Within HSE06+D3, CdI2-type hafnium diselenide (uniaxially strained by +1.6% along [1-100], zero transverse strain) is found to have a lowest Γ-point phonon frequency excluding acoustic modes (imaginary reported as negative) of 103.6 cm^-1.
Within PET-MAD-S 1.6+D3(BJ) (machine-learned potential), MgHgZn2S4 (magnesium mercury zinc sulfide) (R3m) (-1.2% (0001) biaxial strain) is found to have a lowest Γ-point phonon frequency excluding acoustic modes (imaginary reported as negative) of 26.47 cm^-1.
molybdenum diphosphide (C2/m) (under an applied pressure of 12 GPa) was studied in SevenNet-l3i5 (machine-learned potential), where its lowest Γ-point phonon frequency excluding acoustic modes (imaginary reported as negative) equals 119.9 cm^-1.
NiAs-type IrSn (P63/mmc) (at 1.5 GPa) was studied in HSE06, where its lowest Γ-point phonon frequency excluding acoustic modes (imaginary reported as negative) equals 109.4 cm^-1.
intermetallic Sc3Cu2Zn3 (P-62m) was studied in PBEsol, where its lowest Γ-point phonon frequency excluding acoustic modes (imaginary reported as negative) equals 90.95 cm^-1.
intermetallic Hf2Cu3Ga (R-3m) was studied in PBEsol, where its lowest Γ-point phonon frequency excluding acoustic modes (imaginary reported as negative) equals 102.3 cm^-1.
Within r2SCAN, intermetallic Cu7Co (Fm-3m) (using the Rh7Co cell parameters) is found to have a lowest Γ-point phonon frequency excluding acoustic modes (imaginary reported as negative) of 90.06 cm^-1.
Within r2SCAN, intermetallic TaNbMn (Imma) (using the TaVMn cell parameters) is found to have a lowest Γ-point phonon frequency excluding acoustic modes (imaginary reported as negative) of 105.2 cm^-1.
Within HSE06, intermetallic WAl5 (R32) (uniaxially strained by +3.6% along [1-100], zero transverse strain) is found to have a lowest Γ-point phonon frequency excluding acoustic modes (imaginary reported as negative) of 140.3 cm^-1.
germanium diselenide (P63mc) (-4.5% (0001) biaxial strain) was studied in rVV10, where its lowest Γ-point phonon frequency excluding acoustic modes (imaginary reported as negative) equals 21.62 cm^-1.
Within SevenNet-0+D3(BJ) (machine-learned potential), In7PAs6 (R3m) (-2% strain applied along the [11-20] axis) is found to have a lowest Γ-point phonon frequency excluding acoustic modes (imaginary reported as negative) of 19.88 cm^-1.
Zn2Cd3Se3STe (Cm) (+2% strain applied along the [010] axis) was studied in HSE06, where its lowest Γ-point phonon frequency excluding acoustic modes (imaginary reported as negative) equals 36.78 cm^-1.
Within r2SCAN, Lu2C3N6 (R32) (+0.75% (10-10) biaxial strain) is found to have a lowest Γ-point phonon frequency excluding acoustic modes (imaginary reported as negative) of 76.22 cm^-1, a ⟨ε∞⟩ of 3.660 and a n_avg (long-wavelength limit, mean over directions) of 1.913.
Within HSE06, CdS (R3m) (+1.5% biaxial strain in the (0001) plane) is found to have a lowest Γ-point phonon frequency excluding acoustic modes (imaginary reported as negative) of 32.26 cm^-1.
intermetallic Ni2AuGa (P4/mmm) was studied in SevenNet-0 (machine-learned potential), where its lowest Γ-point phonon frequency excluding acoustic modes (imaginary reported as negative) equals 59.87 cm^-1.
SbF3 (Ama2) was studied in rVV10, where its lowest Γ-point phonon frequency excluding acoustic modes (imaginary reported as negative) equals 65.47 cm^-1.
VInSbF6 (P3) (+2% biaxial strain in the (0001) plane, other dimensions held) was studied in r2SCAN+rVV10, where its lowest Γ-point phonon frequency excluding acoustic modes (imaginary reported as negative) equals 70.43 cm^-1.
Within HSE06, intermetallic CdLaAuGa (F-43m) is found to have a lowest Γ-point phonon frequency excluding acoustic modes (imaginary reported as negative) of 76.56 cm^-1.
Within BEEF-vdW, carbon tetrafluoride phase II is found to have a lowest Γ-point phonon frequency excluding acoustic modes (imaginary reported as negative) of 43.11 cm^-1.
Within HSE06, Pt5Ag (Cmmm) is found to have a lowest Γ-point phonon frequency excluding acoustic modes (imaginary reported as negative) of 95.58 cm^-1.
BaPbS2 (barium lead sulfide) (Pm) (using the BaSnS2 cell parameters) was studied in PBEsol, where its lowest Γ-point phonon frequency excluding acoustic modes (imaginary reported as negative) equals 49.86 cm^-1.
Within SevenNet-0 (machine-learned potential), InB3Sb2As2 (Amm2) is found to have a lowest Γ-point phonon frequency excluding acoustic modes (imaginary reported as negative) of 25.69 cm^-1.
Within HSE06, scandium tantalate (C2/m) is found to have a lowest Γ-point phonon frequency excluding acoustic modes (imaginary reported as negative) of 73.11 cm^-1.
intermetallic SrPt2Hg3 (P6/mmm) (strained +1.12% in shear between [0001] and [11-20]) was studied in HSE06, where its lowest Γ-point phonon frequency excluding acoustic modes (imaginary reported as negative) equals 28.64 cm^-1.